4H-SiC, complex formed by vanadium replacing Si and B replacing C, 4H polytype, charge -1, spin 1/2, on the quasi-cubic site of C and the quasi-cubic site of Si, about Cs symmetry, nucleus: V with 3 C at 1.97 to 1.98 Å and 1 B at 2.00 Å, part of the defect and with the most spin
functional: DD-PBE0 on HSE06 geometries
remark: transition-metal guests' couplings missed their lab check; a mean over unlike nuclei or directions; sensitive to the k-mesh; the orbital term is left out, and may be large
isotropic ⁵¹V hyperfine coupling a: -54.1 MHz
axial ⁵¹V hyperfine coupling b (A∥ = a + 2b): -83.0 MHz